DFT results

the gas-phase dissociation Si(SiMe3)F2⁺ → SiF2 + SiMe3⁺ | ωB97M-V//ωB97X-D3(BJ) (remark: not checked against measurements) | dissociation energy D_0 0.73 eV
gas-phase dissociation Ta(CH2Ph)Cl4⁻ → TaCl4 + CH2Ph⁻ | ωB97M-V//ωB97X-D3(BJ) (remark: not checked against measurements) | dissociation energy D_0 3.48 eV
gas-phase dissociation WCp(CO)2⁺ → WCp(CO)⁺ + CO | ωB97M-V//ωB97X-D3(BJ) (remark: not checked against measurements; a ground state's spin is unsure) | dissociation energy D_0 2.03 eV
gas-phase dissociation [(LiI)2]⁻ (rearranged) → LiI⁻ + LiI | ωB97M-V//ωB97X-D3(BJ) (remark: not checked against measurements) | dissociation energy D_0 1.54 eV
the gas-phase dissociation HfCl3I⁺ → HfCl2I⁺ + Cl | ωB97M-V//ωB97X-D3(BJ) (remark: not checked against measurements) | dissociation energy D_0 3.01 eV
gas-phase dissociation FeCp(CO)⁻ → Fe(CO) + Cp⁻ | ωB97M-V//ωB97X-D3(BJ) (remark: not checked against measurements; spin-contaminated; a ground state's spin is unsure) | dissociation energy D_0 2.88 eV
gas-phase dissociation ZnMe2(NCMe)⁺ → ZnMe2 + MeCN⁺, NCMe: acetonitrile | ωB97M-V//ωB97X-D3(BJ) (remark: not checked against measurements) | dissociation energy D_0 4.46 eV
gas-phase unimolecular decomposition of the POF cation to PF + O⁺ | ωB97M-V//ωB97X-D3(BJ) (remark: not checked against measurements; unsure, as CCSD(T) disagrees) | dissociation energy D_0 9.01 eV
gas-phase dissociation Zr(CH2SiMe3)Cl3⁺ (rearranged) → Zr(CH2SiMe3)Cl2 + Cl⁺ | ωB97M-V//ωB97X-D3(BJ) (remark: not checked against measurements) | dissociation energy D_0 9.18 eV
the gas-phase dissociation AsO2Cl⁻ → AsOCl + O⁻ | ωB97M-V//ωB97X-D3(BJ) (remark: not checked against measurements) | dissociation energy D_0 4.24 eV
gas-phase fragmentation of the GaBr₂⁻ anion to Br⁻ and neutral GaBr | ωB97M-V//ωB97X-D3(BJ) (remark: not checked against measurements) | dissociation energy D_0 1.36 eV
gas-phase unimolecular decomposition of the InFBr cation to InBr + F⁺ | ωB97M-V//ωB97X-D3(BJ) (remark: not checked against measurements) | dissociation energy D_0 11.89 eV